Calculated properties

pseudomorphically strained Os thin film on an adsorbate-free cubic TaN(100) substrate by r2SCAN+rVV10 (remark: this method missed its lab check on wetting; depends on the slab's thickness, as the crystal is unstable; includes a change of the substrate itself; a soft, vacancy-free slab, unlike the real crystal) => ΔE per atom for adding monolayer 2 from unstrained bulk metal 0.68 eV
pseudomorphically strained Ag thin film on an adsorbate-free cubic TaN(100) substrate by RPBE (remark: the same calculation in r2SCAN+rVV10 missed its lab check on wetting; depends on the slab's thickness, as the crystal is unstable; a layer relaxed to another structure in this method; includes a change of the substrate itself; a soft, vacancy-free slab, unlike the real crystal) => ΔE per atom for adding monolayer 2 from unstrained bulk metal 0.01 eV